Simulation summary

monoclinic K2InCr2HfS8 (C2/m) was studied in r²SCAN, where its elastic shear modulus equals 19 GPa and its Young's modulus (Y) equals 48 GPa.

Within r²SCAN, tetragonal Sm3Y2Pt2Bi (I-42m) is found to have an elastic shear modulus of 26 GPa and a Young's modulus (Y) of 68 GPa.

Within r²SCAN, TiSn4Ge3O12 (R-3) is found to have an elastic shear modulus of 26 GPa and a Young's modulus (Y) of 62 GPa.

Within r²SCAN, tetragonal NiCu2Be2 (P4/mmm) is found to have an elastic shear modulus of 70 GPa and a Young's modulus (Y) of 185 GPa.

orthorhombic Y5Rh2Te2 (Cmce) was studied in r²SCAN+rVV10, where its elastic shear modulus equals 27 GPa and its Young's modulus (Y) equals 73 GPa.

Within r²SCAN, hexagonal Zr3Ir3SiB2 (P-62m) is found to have an elastic shear modulus of 132 GPa and a Young's modulus (Y) of 335 GPa.

Within r²SCAN, tetragonal LaReIrSi2 (I-4m2) is found to have an elastic shear modulus of 83 GPa and a Young's modulus (Y) of 206 GPa.

monoclinic Sr3GaN3 (P21/c) was studied in r²SCAN+rVV10, where its elastic shear modulus equals 40 GPa and its Young's modulus (Y) equals 103 GPa.

Within r²SCAN, CoMoN2 (P63/mmc) is found to have an elastic shear modulus of 145 GPa and a Young's modulus (Y) of 370 GPa.

SrZnBeO3 (Cc) was studied in r²SCAN, where its elastic shear modulus equals 52 GPa and its Young's modulus (Y) equals 138 GPa.

NiCu2N (P4/mmm) was studied in r²SCAN, where its elastic shear modulus equals 40 GPa and its Young's modulus (Y) equals 110 GPa.

Within r²SCAN, AlZr3Si2Se2S (Pmmn) is found to have an elastic shear modulus of 79 GPa and a Young's modulus (Y) of 192 GPa.

hexagonal YAl2 (P6/mmm) was studied in r²SCAN, where its elastic shear modulus equals 64 GPa and its Young's modulus (Y) equals 151 GPa.

CuGa3O5 (C2/m) was studied in r²SCAN+U+rVV10, where its elastic shear modulus equals 69 GPa and its Young's modulus (Y) equals 183 GPa.

Within r²SCAN, cubic TaNi6Be (Fm-3m) is found to have an elastic shear modulus of 103 GPa and a Young's modulus (Y) of 267 GPa.

orthorhombic RbPbBiTeO6 (Pmn21) was studied in r²SCAN, where its elastic shear modulus equals 43 GPa and its Young's modulus (Y) equals 111 GPa.

Within r²SCAN, SrTh2N3 (P-3m1) is found to have an elastic shear modulus of 75 GPa and a Young's modulus (Y) of 192 GPa.

Within r²SCAN, rhombohedral Sc2ON (R-3m) is found to have an elastic shear modulus of 144 GPa and a Young's modulus (Y) of 348 GPa.

Within r²SCAN+rVV10, tetragonal Li3Ba4ZrSi4 (P-42m) is found to have an elastic shear modulus of 19 GPa and a Young's modulus (Y) of 48 GPa.

tetragonal Nb2In4Al (P4/mbm) was studied in r²SCAN, where its elastic shear modulus equals 68 GPa and its Young's modulus (Y) equals 168 GPa.

Within r²SCAN, orthorhombic HfTi2TaNbC4N (Imm2) is found to have an elastic shear modulus of 209 GPa and a Young's modulus (Y) of 503 GPa.

triclinic Na2Co5O10 (P-1) was studied in r²SCAN+U+rVV10, where its elastic shear modulus equals 46 GPa and its Young's modulus (Y) equals 118 GPa.

Heusler Co2FeGe (Fm-3m) was studied in r²SCAN, where its elastic shear modulus equals 102 GPa and its Young's modulus (Y) equals 265 GPa.

Within r²SCAN, Nb2OsB2 (P4/mnc) is found to have an elastic shear modulus of 168 GPa and a Young's modulus (Y) of 425 GPa.

V5FeNi2 (P-4m2) was studied in r²SCAN, where its elastic shear modulus equals 103 GPa and its Young's modulus (Y) equals 262 GPa.

monoclinic SnV2Br6 (P2/m) was studied in r²SCAN, where its elastic shear modulus equals 5 GPa and its Young's modulus (Y) equals 13 GPa.

hexagonal CsTbS2 (P63/mmc) was studied in r²SCAN+rVV10, where its elastic shear modulus equals 28 GPa and its Young's modulus (Y) equals 71 GPa.

monoclinic VP2O7 (C2/c) was studied in r²SCAN, where its elastic shear modulus equals 39 GPa and its Young's modulus (Y) equals 84 GPa.

Within r²SCAN, triclinic Na7Mg8Au7HfSn3Sb2O28 (P1) is found to have an elastic shear modulus of 53 GPa and a Young's modulus (Y) of 137 GPa.

Within r²SCAN, monoclinic PtIn (C2/m) is found to have an elastic shear modulus of 46 GPa and a Young's modulus (Y) of 123 GPa.

hexagonal Zn3Ga6AlGe3N13 (P63) was studied in r²SCAN, where its elastic shear modulus equals 107 GPa and its Young's modulus (Y) equals 270 GPa.

Mg10Sb2Te7 (Imm2) was studied in r²SCAN+rVV10, where its elastic shear modulus equals 15 GPa and its Young's modulus (Y) equals 39 GPa.